Computed values

| Compound | Symmetry | Case | Theory | Lowest optical phonon frequency at Γ (imaginary shown as negative) [cm⁻¹] |
|---|---|---|---|---|
| GeBi2SeTe3 | R3m | (11-20)-plane biaxial strain: +3.6% | rVV10 | 19.91 |
| TiTaMo6 | Amm2 | - | EAM (force field) | 118.8 |
| Zn3Cd2O5 | Cm | - | hybrid DFT (HSE06) | 62.94 |
| Sn3AlC3N | Pm | - | DFT-PBEsol | 96.94 |